Calculated properties

Within binary-encounter-Bethe (BEB) theory on Hartree-Fock orbitals with an ωB97M-V threshold, gaseous Hf(NMe2)3(OEt) (name: tris(dimethylamido)(ethoxo)hafnium) (remark: not checked against measurements; Hartree-Fock's electronic state may differ from DFT's) is found to have a σ_ion (total, electron impact, 8 eV) of 0.0594 Å², a σ_ion (total, electron impact, 10 eV) of 0.717 Å², a σ_ion (total, electron impact, 12 eV) of 1.76 Å², a σ_ion (total, electron impact, 15 eV) of 4.44 Å², a σ_ion (total, electron impact, 20 eV) of 11.4 Å² and a σ_ion (total, electron impact, 30 eV) of 22.2 Å².
gaseous W(NtBu)2(NMe2)2 (name: bis(tert-butylimido)bis(dimethylamido)tungsten (BTBMW)) was studied in binary-encounter-Bethe (BEB) theory on Hartree-Fock orbitals with an ωB97M-V threshold (remark: not checked against measurements; Hartree-Fock's electronic state may differ from DFT's), where its σ_ion (total, electron impact, 8 eV) equals 0.170 Å², its σ_ion (total, electron impact, 10 eV) equals 0.740 Å², its σ_ion (total, electron impact, 12 eV) equals 2.07 Å², its σ_ion (total, electron impact, 15 eV) equals 5.48 Å², its σ_ion (total, electron impact, 20 eV) equals 15.0 Å² and its σ_ion (total, electron impact, 30 eV) equals 29.4 Å².
gaseous TiCp(NH2) (name: amido(cyclopentadienyl)titanium) was studied in binary-encounter-Bethe (BEB) theory on Hartree-Fock orbitals with an ωB97M-V threshold (remark: not checked against measurements; Hartree-Fock's electronic state may differ from DFT's), where its σ_ion (total, electron impact, 8 eV) equals 0.240 Å², its σ_ion (total, electron impact, 10 eV) equals 0.838 Å², its σ_ion (total, electron impact, 12 eV) equals 2.04 Å², its σ_ion (total, electron impact, 15 eV) equals 3.80 Å², its σ_ion (total, electron impact, 20 eV) equals 7.34 Å² and its σ_ion (total, electron impact, 30 eV) equals 12.4 Å².
Within binary-encounter-Bethe (BEB) theory on Hartree-Fock orbitals with an ωB97M-V threshold, gaseous HfCl3(NH3) (name: amminetrichlorohafnium) (remark: not checked against measurements; Hartree-Fock's electronic state may differ from DFT's) is found to have a σ_ion (total, electron impact, 8 eV) of 0.201 Å², a σ_ion (total, electron impact, 10 eV) of 0.540 Å², a σ_ion (total, electron impact, 12 eV) of 0.823 Å², a σ_ion (total, electron impact, 15 eV) of 2.90 Å², a σ_ion (total, electron impact, 20 eV) of 6.85 Å² and a σ_ion (total, electron impact, 30 eV) of 11.9 Å².
Within binary-encounter-Bethe (BEB) theory on Hartree-Fock orbitals with an ωB97M-V threshold, gaseous Fe(CO)3(NCMe) (name: (acetonitrile)tricarbonyliron) (remark: not checked against measurements; Hartree-Fock's electronic state may differ from DFT's) is found to have a σ_ion (total, electron impact, 8 eV) of 0.181 Å², a σ_ion (total, electron impact, 10 eV) of 0.459 Å², a σ_ion (total, electron impact, 12 eV) of 0.857 Å², a σ_ion (total, electron impact, 15 eV) of 1.55 Å², a σ_ion (total, electron impact, 20 eV) of 3.99 Å² and a σ_ion (total, electron impact, 30 eV) of 9.21 Å².
gaseous Zn(allyl) (name: (allyl)zinc) was studied in binary-encounter-Bethe (BEB) theory on Hartree-Fock orbitals with an ωB97M-V threshold (remark: not checked against measurements), where its σ_ion (total, electron impact, 8 eV) equals 0.194 Å², its σ_ion (total, electron impact, 10 eV) equals 0.887 Å², its σ_ion (total, electron impact, 12 eV) equals 1.63 Å², its σ_ion (total, electron impact, 15 eV) equals 2.89 Å², its σ_ion (total, electron impact, 20 eV) equals 5.07 Å² and its σ_ion (total, electron impact, 30 eV) equals 8.15 Å².
Within binary-encounter-Bethe (BEB) theory on Hartree-Fock orbitals with an ωB97M-V threshold, gaseous InMe(SiMe3) (name: methyl(trimethylsilyl)indium) (remark: not checked against measurements) is found to have a σ_ion (total, electron impact, 8 eV) of 0.534 Å², a σ_ion (total, electron impact, 10 eV) of 1.31 Å², a σ_ion (total, electron impact, 12 eV) of 2.17 Å², a σ_ion (total, electron impact, 15 eV) of 4.08 Å², a σ_ion (total, electron impact, 20 eV) of 8.61 Å² and a σ_ion (total, electron impact, 30 eV) of 14.5 Å².
gaseous TiF3(NH3) (name: amminetrifluorotitanium) was studied in binary-encounter-Bethe (BEB) theory on Hartree-Fock orbitals with an ωB97M-V threshold (remark: not checked against measurements; Hartree-Fock's electronic state may differ from DFT's), where its σ_ion (total, electron impact, 8 eV) equals 0.000513 Å², its σ_ion (total, electron impact, 10 eV) equals 0.0851 Å², its σ_ion (total, electron impact, 12 eV) equals 0.168 Å², its σ_ion (total, electron impact, 15 eV) equals 0.274 Å², its σ_ion (total, electron impact, 20 eV) equals 1.35 Å² and its σ_ion (total, electron impact, 30 eV) equals 4.00 Å².